Calculated properties

According to r²SCAN+rVV10, SiMe3(OMe) adsorbed on bare RuAl(110) (coverage 1.00 per nm², intact) (remark: this method missed its lab check; at best metastable, as a reacted form is lower in r2SCAN+rVV10) has an adsorbate binding energy Eb (more negative = stronger binding) of -1.04 eV.
At the RPBE + defect scattering theory level, Nᵢ in hexagonal Ru in P6₃/mmc shows a Tr(Δρ0)/(3c) (c → 0) of 4.84 μΩ cm per at.%.
At the rev-vdW-DF2 level, the reaction TiCp(NH)* → Ti(NH)* + (Cp)* on N/Ti-terminated TiN(100) shows a Ti-C bond length in the transition state (breaking bond) of 3.10 Å, a magnitude of the imaginary frequency at the transition state in the rigid-slab approximation of 106 cm-1, a Bader charge on the adsorbate in the transition state (net) of -0.42 e and an E_ZPE(TS) − E_ZPE(IS) of -0.10 eV.
At the LC-ωPBE-D3(BJ)/SMD//B3LYP-D4 level, the Si–N bond-breaking step in wet etching of silicon nitride by aqueous H₃PO₄ (Si(NH₂)-NH at one corner of a Si₄(NH)₆ cage cluster, H at the others) (with 3 extra explicit water molecules and 1 M etchant, via an associative route other than the lowest route identified) (remark: this method missed its lab check; ωB97M-V's Si-N barriers are far below those from measured etch rates) shows a Gibbs free energy barrier at 25 °C (largest rise from the reactants or any preceding minimum) of 24.1 kJ mol⁻¹.
At the r²SCAN+rVV10 level, a shorted capacitor of polar (Pca21) Hf0.5Zr0.5O2 (111) between Ru(0001) electrodes (6 cation planes thick, ordered alloy, hcp Ru strained to fit the film, abrupt single-domain model, polarization counted from cubic fluorite, with Nb in place of all the outermost cations and 1/2 O added for each outermost cation at its top interface, polarized away from the top interface, at the interface that the polarization points toward) (remark: not checked against measurements) shows an interface distance d from the film's terminal cations to the electrode's first atomic layer of 2.78 Å, a buckling of the interfacial electrode plane of 0.16 Å, a net Bader charge on the half of the electrode adjacent to the interface of -0.84 e/nm², a Bader atomic charge averaged over the film's outermost O atoms of -1.27 e and a maximum height of the film's O atoms above its outermost cation plane of 0.78 Å.
At the PBEsol on HSE06 geometries level, Cu_Si in 4H-SiC in P6₃mc (4H polytype, charge -1, spin 1, on the hexagonal site of Si, about C3v symmetry, nucleus: Si with 4 C at 1.82 to 1.90 Å, 3.04 Å from the atom with the most spin, mean of 3 alike) (remark: not fully relaxed) shows a net spin within the atom's Voronoi cell of 0.009 electrons.
According to ωB97M-V//ωB97X-D3(BJ), dissociative electron attachment to gas-phase RuI₂(CO)₃ yielding I⁻ and RuI(CO)₃ (remark: not checked against measurements) has a thermodynamic energy threshold E_thr at 0 K of -1.07 eV.
According to r²SCAN-D4//ωB97X-D3(BJ), the gas-phase dissociative ionization e⁻ + 1,3,5-C6H3F3 → C6H2F3 (SMILES Fc1[c]c(F)cc(F)c1) + H⁺ + 2 e⁻ (parent molecule: 1,3,5-trifluorobenzene) has a thermodynamic energy threshold E_thr at 0 K of 18.46 eV.
According to HSE06 at r²SCAN's lattice, the Nᵢ–Oᵢ pair in Si-I (charge +1, Cs symmetry, local vibrational mode: the highest of 6) has a harmonic frequency calculated in the 64-atom host supercell with one k-point of 1022 cm-1.
According to r²SCAN+rVV10, OH adsorbed on θ-TaN(0001), with a full layer of NH in the places of the next N (coverage 1.12 per nm², intact) (remark: not checked against measurements; an idealized termination; at best metastable, as a reacted form is lower in r2SCAN+rVV10; a bond of the surface opens) has an adsorbate binding energy Eb (more negative = stronger binding) of -2.09 eV.
According to r²SCAN + Boltzmann transport, fcc Cu(310) with a flat, clean surface (primitive surface cell) (remark: this method missed its lab check) has a fraction of drift momentum lost in surface scattering, 1 - p (0 if specular) of 0.488, a ⟨Δρ·d⟩ per surface, average over current directions, thick film of 6.03 μΩ cm nm, a surface-scattering contribution to the resistivity–thickness product per surface, thick-film limit, current along [001] of 6.22 μΩ cm nm, a surface-scattering contribution to the resistivity–thickness product per surface, thick-film limit, current along [13̄0] of 5.83 μΩ cm nm, a pre-relaxation diffuseness 1 - p of electron scattering (0 if perfectly specular) of 0.494 and a surface-scattering contribution to the resistivity–thickness product per surface, thick-film limit, for fully diffuse scattering (p = 0) of 12.35 μΩ cm nm.
At the PBEsol level, tetragonal (P42/nmc) ZrO2 with Sc on 6.25% of the cation sites and Mo on 3.12% of the cation sites (stress-free, one quasi-random Zr29Sc2MoO64 cell) (remark: not checked against measurements) shows an ε∞ (mean) of 5.63.
According to HSE06, Ge on In's site with added H near the interface of amorphous HfO2 on amorphous In2O3 (3.1 Å into the amorphous In2O3 from interface 1) (remark: one site in one model; includes a wider rearrangement of the stack; not checked against measurements) has an energy to release H to an interstitial site 4.9 Å into amorphous In₂O₃, Fermi level at the VBM of amorphous In₂O₃ of -0.32 eV, a binding energy (positive if bound) relative to interstitial H 4.9 Å into the amorphous In₂O₃, Fermi level at mid-gap of amorphous In₂O₃ of -0.32 eV and a binding energy (positive if bound) relative to interstitial H 4.9 Å into the amorphous In₂O₃, Fermi level at the CBM of amorphous In₂O₃ of -0.34 eV.
According to LAK on r²SCAN geometries, an O atom (bonded to 2 In, 1 Ga and 1 Zn at 1.89 to 2.36 Å) in amorphous oxide with a metal composition of In:Ga:Zn = 1:1:2 (non-defective cell, melt-quench realization 1) (remark: such values missed their lab check; a learned potential made the glass) has a NQCC C_Q for ¹⁷O of 3.69 MHz.
At the transition-state theory on r²SCAN+rVV10 with PBEsol's prefactor level, a single O adatom on Pd(111) (remark: this method missed its lab check on barriers; the slab's magnetism may be an artefact) shows a per-path rate constant for hopping in the lowest-barrier direction at 25 °C of 6300 s⁻¹, a per-path rate constant for hopping in the lowest-barrier direction at 100 °C of 430000 s⁻¹, a per-path rate constant for hopping in the lowest-barrier direction at 250 °C of 5.4e+07 s⁻¹ and a per-path rate constant for hopping in the lowest-barrier direction at 400 °C of 7.9e+08 s⁻¹.
According to HSE06, Coᵢ in orthorhombic GeAsSe in Pnna has a dNN(Co–Se) at q = +2 of 2.45 Å, a dNN(Co–As) at q = +1 of 2.40 Å and a dNN(Co–Ge) at q = -1 of 2.31 Å.